bare Ru(0001), bis(ethylcyclopentadienyl)ruthenium adsorbed on a full inhibitor layer of (dimethylamino)dimethyl(3,3,3-trifluoropropyl)silane (bound by SiMe2(C2H4CF3)(NMe2) → SiC7H15NF3* + ½ H2; 1.9 per nm²), less one molecule per cell,, 1.57 nm² cell
functional: r2SCAN+rVV10
minimum C(molecule)–Ru(surface) distance: 2.17 angstrom
shortest Ru_mol···Ru_surf contact: 2.44 angstrom
z(Ru, precursor) − z(top heavy atom, undisturbed layer): -3.4 angstrom
net Bader charge of the adsorbed molecule: -0.55 e